Simulation summary

(111)-oriented L12 ScAl3 surface, 9.4-Å-thick slab by LDA (remark: doubtful: it includes the strain energy of another functional's geometry) -> surface formation energy 1.47 J/m^2
(10-10)-oriented δ′-NbN surface (No. 194), 7.7-Å-thick slab by PBE -> surface formation energy 2.15 J/m^2
(001)-oriented RuNiGeSi surface (No. 4), 4.6-Å-thick slab by PET-OMat-S (machine-learned potential) -> surface formation energy 1.76 J/m^2
(100)-oriented AlSb surface (No. 119), 8.2-Å-thick slab by PBE -> surface formation energy 0.52 J/m^2
(010)-oriented Ti2N2O surface (No. 36), 6.1-Å-thick slab by MACE-MPA-0 (machine-learned potential) -> surface formation energy 1.24 J/m^2
La3Sc (Imm2), (100) surface, 7.2 Å film by PET-OMAD-S (machine-learned potential) -> surface formation energy 0.80 J/m^2
(100)-oriented ZrTiSi2 surface (No. 31), 7.5-Å-thick slab by PET-OMat-S (machine-learned potential) -> surface formation energy 1.81 J/m^2
(101)-oriented CdIn2Se4 surface (No. 121), 15.9-Å-thick slab by PET-MAD-S 1.6 (machine-learned potential) -> surface formation energy 0.48 J/m^2